Calculations on LaCoRhSi2 in I-4m2 with r2SCAN (remark: metallic, and in good metals electrons carry most of the heat) yield a Pugh ratio (K/G) of 1.71, a speed of sound (longitudinal) of 5.48 km/s, a transverse sound velocity of 3.14 km/s, an average sound speed v_avg of 3.49 km/s, a Debye temperature TD of 403 K and a κ_min of 0.99 W/(m K).